Simulation summary

When a normal C-C bond near the interface between SiO2 and the polar faces of 4H-SiC (model 4) (1.1 Å into the 4H-SiC from interface 1, the Si face, (0001), of 4H-SiC against SiO2, at a site bonded to 1 C + 3 Si) is calculated with HSE06 (remark: one site in one model), the shortest distance across the site, C-C (charge state -1) is 1.53 Å.
When an ordered monolayer of the carboxylic acid C9H18O2 (R-COOH → RCOO* + ½ H2, R = octyl) on clean aluminum (111) surface (3.63 molecules per nm², 1 per cell) is calculated with r²SCAN+rVV10 on rev-vdW-DF2 geometries (remark: this kind of calculation missed its lab check; such changes were mostly too negative; a thicker slab binds a little more weakly), the ΔΦ is -1.62 eV.
When Pt_Al in sapphire (Al2O3) (charge +2, spin 1/2, about C1 symmetry, nucleus: O with 3 Al at 1.87 to 2.02 Å and 1 Pt at 1.96 Å, 1.96 Å from the atom with the most spin, mean of 2 alike) is calculated with PBEsol on HSE06 geometries, the ¹⁷O A_iso is -3.00 MHz, the anisotropic ¹⁷O hyperfine coupling constant b (A∥ = a + 2b) is -8.84 MHz, the e²qQ/h for ¹⁷O is -6.47 MHz and the Voronoi spin population of the atom is 0.052 electrons.
We ran HSE06 on a Ga dangling bond (backed by three N) with added NH2 near the interface of Al2O3 on Al0.25Ga0.75N(0001) (0.8 Å into the Al0.25Ga0.75N from interface 1, the Ga face, (0001), of Al0.25Ga0.75N against Al2O3) (remark: one site in one model; the passivant also bonds to other atoms; its depth differs with its charge) and found that its net spin magnetic moment in charge state +2 is 0.00 μB.
We ran r2SCAN on an H atom (neighbours In at 1.77 Å (which has 5 O); nearest O at 2.49 and 2.65 Å) at interstitial H (charge -1; as H on metal; nearest metals In at 1.8 Å, Ga at 2.5 Å, Ga at 2.8 Å, Ga at 2.9 Å and Ga at 3.0 Å) in amorphous In-Ga oxide (In:Ga = 2:1) (remark: such values missed their lab check, which had only other elements; a learned potential made the glass; usually not the lowest form at this charge; includes a lasting rearrangement of the glass) and found that its ²H NMR quadrupolar coupling parameter C_Q is 0.055 MHz and its EFG asymmetry parameter η is 0.11.
When near-surface F out-diffusion in Mo(111) (the most weakly bound atom of an adsorbed layer of 5.8 F atoms/nm² (3 per cell), with the others left on the surface, from its most stable site 2.15 to 4.3 Å deep to that up to 2.15 Å deep) is calculated with BEEF-vdW on rescaled rev-vdW-DF2 geometries (remark: not checked against measurements), the overall electronic energy barrier (w/o ZPVE) is 0.32 eV.
We ran PBEsol on Hf0.5Zr0.5O2, tetragonal, S.G. P42/nmc, 12.5% of cation sites occupied by Ti (clamped to the polar phase's (001) plane at 0% biaxial strain, in its own lowest orientation, one quasi-random Hf14Zr14Ti4O64 cell) (remark: not checked against measurements; the tetragonal cell is distorted, and is tetragonal only on average) and found that its calculated band-gap energy (counting any defect levels) is 3.31 eV.
When an O vacancy with added H near the interface of monoclinic HfO2(001) on amorphous SiO2 (0.7 Å into the monoclinic HfO2 from interface 1) is calculated with HSE06 (remark: one site in one model; the passivant doesn't stay bonded at the defect; its depth differs with its charge; this method missed its lab check), the one third of the trace of the 177Hf hyperfine tensor A, atom with the most spin, charge state +2 is 290.0 MHz.
We ran r²SCAN+rVV10//rev-vdW-DF2 on the reaction Ni(acac)2* → Ni(CH3C(O)CHC(CH2)O)(acac)* + H* on Ni/Si-terminated NiSi(111) precovered with 2.6 H per nm² (1.54 nm² cell, acac: acetylacetonate) (remark: the same calculation in rev-vdW-DF2 missed its lab check on clean surfaces' barriers; it binds differently on the clean surface) and found that its E_TS(covered) − E_TS(clean), both relative to the gas phase is 0.87 eV.
We ran binary-encounter-Bethe (BEB) theory on G0W0 levels//ωB97X-D3(BJ) on gaseous c-C4H2F6 (name: 1,1,2,2,3,3-hexafluorocyclobutane) (remark: not checked against measurements) and found that its electron-impact ionization rate constant (Maxwellian EEDF, T_e = 2 eV) is 4.2e-17 m³/s, its electron-impact ionization rate constant (Maxwellian EEDF, T_e = 3 eV) is 6.3e-16 m³/s, its electron-impact ionization rate constant (Maxwellian EEDF, T_e = 5 eV) is 7e-15 m³/s and its electron-impact ionization rate constant (Maxwellian EEDF, T_e = 10 eV) is 5.6e-14 m³/s.
When the product complex of the gas-phase ligand exchange Ir(CH3)3F3 + Al(CH3)3 → Ir(CH3)4F2 + Al(CH3)2F (doublet) is calculated with ωB97X-D3(BJ), the r(Ir–F) of the scissile bond is 2.19 Å, the Ir-F Mayer bond order (bond broken by the reaction) is 0.21, the r(Al–C) of the scissile bond is 3.72 Å, the Al-C Mayer bond order (bond broken by the reaction) is 0.00, the Ir–C distance (bond formed in the reaction) is 2.09 Å and the Mayer bond order of the new Ir–C bond made by the reaction is 0.95.
When t-phase HfO2 (space group P42/nmc) with 6.25 cation% Y and 6.25 cation% V (stress-free, one quasi-random Hf28Y2V2O64 cell) is calculated with r²SCAN+rVV10 (remark: the tetragonal cell is distorted, and is tetragonal only on average), the crystal density is 9.800 g cm⁻³ and the effective polar vibrational mode frequency is 215 1/cm.
We ran rev-vdW-DF2//r²SCAN+rVV10 on the removal of one surface atom as AsO(g) on initially bare GaAs(110), after adsorbing 17.7 O per nm² (1.35 nm² cell) (remark: not checked against measurements; a rebuilt layer, which a real surface needn't reach; an upper bound) and found that its energy required for removal at the least strongly held site found, any ligands being taken from the surface is 3.57 eV.
We ran HSE06 on V_N + H near the HfO2/GaN(0001) interface (1.5 Å into the GaN from interface 1, the Ga face, (0001), of GaN against HfO2) (remark: one site in one model; the passivant doesn't stay bonded at the defect; includes a wider rearrangement of the stack; its depth differs with its charge; this method missed its lab check) and found that its Fermi level position above the GaN VBM where the stable charge state changes between +4 and +2 is 2.16 eV and its Fermi level position above the GaN VBM where the stable charge state changes between +2 and 0 is 2.98 eV.
We ran PBEsol on HSE06 geometries on Zn_Si in 3C-SiC [F-43m] (3C polytype, charge 0, spin 1, about C3v symmetry, nucleus: Zn with 4 C at 1.96 to 2.09 Å, part of the defect, 2.08 Å from the atom with the most spin) (remark: the isotropic part lacks core polarization) and found that its ⁶⁷Zn isotropic hyperfine interaction A_iso is -15.3 MHz and its ⁶⁷Zn anisotropic hyperfine constant b (A∥ = a + 2b) is -4.98 MHz.
When Zn diffusion via vacancies in RhSi [Pnma] (on Si's site, paired with a vacancy of Si, axes b < a < c) is calculated with r2SCAN (remark: not checked against measurements), the solute–vacancy binding enthalpy at 0 K (positive when the pair is bound) is 0.17 eV.
When a surface Co atom (bonded to 9 Co, and to C of the adsorbate; level with the adsorbate-free surface's top heavy atom) beside intact adsorbed PhSH on bare Co(0001) surface (coverage 1.19 per nm²) is calculated with r²SCAN on r²SCAN+rVV10 geometries (remark: at best metastable, as a reacted form is lower), the ground-state QTAIM charge of Co is 0.15 e, the Bader charge of Co with the core hole (hole charge included) is 0.03 e, the Co local magnetic moment (spin part, ground state) is 1.63 μB and the site-resolved Co spin moment after core-hole creation is 0.34 μB.
We ran rev-vdW-DF2 on AlH2I* → AlHI* + H* on Al/Cu-terminated η2-CuAl(001) (axes b < c < a) (remark: this method puts whole depositions too far uphill) and found that its ΔE_rxn (species adsorbed separately) is 0.10 eV.
We ran PBEsol on the band of the rock of CH3 bonded to C (mixed with the twist of CH2 bonded to C and Zn; the 3rd highest in wavenumber of 4 such; 3 modes per cell) at the reacting site after the step ZnEt2 → ZnEt* + Et* on pristine Rh(111) (1.0 nm² cell) (remark: not checked against measurements; the product may have lower forms) and found that its out-of-plane IR intensity per cell is 2.0 km/mol.
When an O atom (bonded to 1 In and 2 Zn; to 1 In, 1 Ga and 2 Zn without the defect; 3.86 Å from the defect) at interstitial H (charge +1; as a hydroxyl; nearest metals In at 2.6 Å, Zn at 2.7 Å, In at 2.8 Å, In at 2.8 Å and Ga at 2.9 Å) in amorphous multicomponent oxide with In, Ga and Zn cations in a mole ratio of 5:1:6 is calculated with r2SCAN (remark: not checked against measurements; a learned potential made the glass; without the cell's charged background, about 0.2 eV higher per unit of positive charge; with the core hole its sign may differ), the O 1s XPS binding energy shift (initial-state approximation) referenced to the mean of all O sites in the defect-free film is -0.10 eV and the initial-state O 1s core-level shift (CLS) from the same atom's binding energy in the pristine structure is -0.81 eV.
We ran r²SCAN+rVV10 on a bilayer of GaSe-type Ga2SSe (S-Ga-Ga-Se from the bottom) on H-MoTe2 in AbA AccA stacking (sites lettered from the bottom, anions in capitals, strained to a common lattice) (remark: not checked against measurements) and found that its energy relative to AbA BaaB stacking is 71.94 meV per unit cell, its vertical separation between the closest atomic planes of neighboring layers is 4.030 Å and its potential step ΔV (upper minus lower vacuum) is 241.3 mV.
When Fe_Si in zinc-blende SiGe (an ordered alloy, charge 0, spin 2, about C3v symmetry, nucleus: Si with 4 Ge at 2.40 to 2.42 Å, 3.92 Å from the atom with the most spin, mean of 3 alike) is calculated with HSE06 (remark: the isotropic part lacks core polarization), the isotropic hyperfine interaction with the ²⁹Si nucleus is -4.64 MHz and the ²⁹Si anisotropic hyperfine parameter b (with A∥ = a + 2b) is -0.66 MHz.
When rock salt GaN with Be on 8.33% of the cation sites and Sn on 8.33% of the cation sites (stress-free, one quasi-random Ga40Be4Sn4N48 cell) is calculated with r2SCAN (remark: the same calculation in r2SCAN+rVV10 missed its lab check), the total energy difference with respect to the wurtzite phase is 848.7 meV per formula unit.
We ran HSE06 (partly with r²SCAN force constants) + T-matrix and Boltzmann transport on Al_i in monoclinic Ga2O3 (charge +3, no free-carrier scattering, 1e20 defects/cm³) (remark: the same calculation in r2SCAN missed its lab check on dopants that give free carriers; the defect's scattering is probably a little low) and found that its mean phonon scattering rate at 1.5 THz due solely to defect-induced IFC changes is 25 ns⁻¹, its mean phonon scattering rate at 2 THz due solely to defect-induced IFC changes is 110 ns⁻¹, its mean phonon scattering rate at 3 THz due solely to defect-induced IFC changes is 240 ns⁻¹, its mean phonon scattering rate at 4 THz due solely to defect-induced IFC changes is 180 ns⁻¹ and its mean phonon scattering rate at 6 THz due solely to defect-induced IFC changes is 180 ns⁻¹.